We ran PBEsol+D3(BJ) on O substituting for S (site 2 of 4) in Ag2ZnSiS4 (space group Pc) (1 in 16) (remark: doubtful: it includes the strain energy of another functional's geometry) and found that its substitutional energy is -1.3 eV.